Calculated properties

At the GGA-PBEsol level, the Hf-Ga compound Hf3Ga2 (P4/mbm) shows a density of states within about 0.2 eV of the Fermi energy of 1.010 states/eV per atom.